Computed values

Crystal  Space group  Theory  Remark  Result
orthorhombic Lu2Cu2O5  Pna21, No. 33  r2SCAN and HSE06  signs depend on the cell's orientation  piezoelectric constant e15 0.00 C/m2; piezoelectric constant e24 0.00 C/m2; piezoelectric constant e31 0.15 C/m2; piezoelectric constant e32 0.07 C/m2; piezoelectric constant e33 0.08 C/m2
monoclinic Zr2Se3S3  Pm, No. 6  r2SCAN+rVV10 and r2SCAN  signs depend on the cell's orientation  piezoelectric constant e11 0.18 C/m2; piezoelectric constant e12 0.03 C/m2; piezoelectric constant e13 0.00 C/m2; piezoelectric constant e15 0.01 C/m2; piezoelectric constant e24 0.04 C/m2; piezoelectric constant e26 0.00 C/m2
trigonal AgAlS2 (silver aluminum disulfide)  P3m1, No. 156  r²SCAN  signs depend on the cell's orientation  piezoelectric constant e15 0.37 C/m2; piezoelectric constant e22 -1.43 C/m2; piezoelectric constant e31 0.05 C/m2; piezoelectric constant e33 -0.45 C/m2
Li2CoGeS4  Pc  r2SCAN and HSE06  signs depend on the cell's orientation  piezoelectric constant e11 -0.18 C/m2; piezoelectric constant e12 0.11 C/m2; piezoelectric constant e13 0.12 C/m2; piezoelectric constant e15 -0.05 C/m2; piezoelectric constant e24 0.06 C/m2; piezoelectric constant e26 0.08 C/m2
orthorhombic YAl2N3  Cmc21, No. 36  r²SCAN  signs depend on the cell's orientation  piezoelectric constant e15 0.53 C/m2; piezoelectric constant e24 0.37 C/m2; piezoelectric constant e31 0.97 C/m2; piezoelectric constant e32 0.72 C/m2; piezoelectric constant e33 -1.65 C/m2
monoclinic MgP3O9  Cc, No. 9  r2SCAN and HSE06  signs depend on the cell's orientation  piezoelectric constant e31 -0.37 C/m2; piezoelectric constant e32 -0.62 C/m2; piezoelectric constant e33 -0.09 C/m2; piezoelectric constant e35 0.10 C/m2
orthorhombic Ga5P3Se2S  Pmm2, No. 25  r²SCAN  signs depend on the cell's orientation  piezoelectric constant e15 0.22 C/m2; piezoelectric constant e24 0.19 C/m2; piezoelectric constant e31 0.14 C/m2; piezoelectric constant e32 0.02 C/m2; piezoelectric constant e33 0.04 C/m2
CeSiBO5  P31  r2SCAN+U and HSE06  signs depend on the cell's orientation  piezoelectric constant e11 0.22 C/m2; piezoelectric constant e14 0.06 C/m2; piezoelectric constant e15 -0.05 C/m2; piezoelectric constant e22 -0.03 C/m2; piezoelectric constant e31 -0.26 C/m2; piezoelectric constant e33 0.14 C/m2
ScVCo2Sb2  Pmn21  r²SCAN  signs depend on the cell's orientation  piezoelectric constant e15 1.20 C/m2; piezoelectric constant e24 -0.69 C/m2; piezoelectric constant e31 1.17 C/m2; piezoelectric constant e32 -0.76 C/m2; piezoelectric constant e33 0.31 C/m2
defect zinc-blende Si3P4  -  r²SCAN  signs depend on the cell's orientation  piezoelectric constant e14 0.10 C/m2
monoclinic SrSn3S4  Pm, No. 6  r2SCAN+rVV10 and r2SCAN  signs depend on the cell's orientation  piezoelectric constant e31 -0.23 C/m2; piezoelectric constant e32 -0.01 C/m2; piezoelectric constant e33 -0.31 C/m2; piezoelectric constant e35 0.25 C/m2
tetragonal YSc(AsO4)2  I-4m2, No. 119  r²SCAN  signs depend on the cell's orientation  piezoelectric constant e15 0.27 C/m2; piezoelectric constant e31 0.00 C/m2
tetragonal Ag2GaAlTe4  I-4, No. 82  r2SCAN+rVV10 and r2SCAN  signs depend on the cell's orientation  piezoelectric constant e14 0.11 C/m2; piezoelectric constant e15 0.01 C/m2; piezoelectric constant e31 0.01 C/m2; piezoelectric constant e36 -0.02 C/m2
SrMg2CrN4  Pmn21  r²SCAN  signs depend on the cell's orientation  piezoelectric constant e15 0.08 C/m2; piezoelectric constant e24 0.70 C/m2; piezoelectric constant e31 0.53 C/m2; piezoelectric constant e32 0.12 C/m2; piezoelectric constant e33 -0.67 C/m2
trigonal CaTiTeO6  P312, No. 149  r²SCAN  signs depend on the cell's orientation  piezoelectric constant e14 0.12 C/m2; piezoelectric constant e22 0.10 C/m2
monoclinic Ag2GeS3  Cc, No. 9  r²SCAN  signs depend on the cell's orientation  piezoelectric constant e31 -0.25 C/m2; piezoelectric constant e32 0.05 C/m2; piezoelectric constant e33 0.17 C/m2; piezoelectric constant e35 0.00 C/m2
triclinic Cu2InAlSeS3  P1, No. 1  r²SCAN  signs depend on the cell's orientation  piezoelectric constant e21 -0.06 C/m2; piezoelectric constant e22 -0.04 C/m2; piezoelectric constant e23 -0.03 C/m2; piezoelectric constant e24 0.00 C/m2; piezoelectric constant e25 0.18 C/m2; piezoelectric constant e26 0.01 C/m2
tetragonal CdSiN2  I-42d, No. 122  r²SCAN  signs depend on the cell's orientation  piezoelectric constant e14 0.60 C/m2; piezoelectric constant e36 0.50 C/m2
monoclinic Ge(BF4)2  C2, No. 5  r2SCAN+rVV10 and r2SCAN  signs depend on the cell's orientation  piezoelectric constant e34 0.49 C/m2; piezoelectric constant e36 -0.06 C/m2
AuAsO4  I-4  r²SCAN  signs depend on the cell's orientation  piezoelectric constant e14 0.05 C/m2; piezoelectric constant e15 0.23 C/m2; piezoelectric constant e31 0.14 C/m2; piezoelectric constant e36 0.24 C/m2
rhombohedral Cu3TeS3F  R3m, No. 160  r²SCAN  signs depend on the cell's orientation  piezoelectric constant e15 0.25 C/m2; piezoelectric constant e22 0.10 C/m2; piezoelectric constant e31 0.10 C/m2; piezoelectric constant e33 0.14 C/m2
monoclinic Mg3Al14O24  Cm, No. 8  r²SCAN  signs depend on the cell's orientation  piezoelectric constant e11 -0.13 C/m2; piezoelectric constant e12 0.07 C/m2; piezoelectric constant e13 0.02 C/m2; piezoelectric constant e15 0.06 C/m2; piezoelectric constant e24 -0.06 C/m2; piezoelectric constant e26 0.06 C/m2
monoclinic CaTeO3 (calcium tellurite)  P21, No. 4  r²SCAN  signs depend on the cell's orientation  piezoelectric constant e14 0.00 C/m2; piezoelectric constant e16 -0.15 C/m2; piezoelectric constant e21 -0.06 C/m2; piezoelectric constant e22 0.15 C/m2; piezoelectric constant e23 0.09 C/m2; piezoelectric constant e25 0.05 C/m2
monoclinic CaAl2O4 (monocalcium aluminate)  P21, No. 4  r²SCAN  signs depend on the cell's orientation  piezoelectric constant e34 0.03 C/m2; piezoelectric constant e36 -0.11 C/m2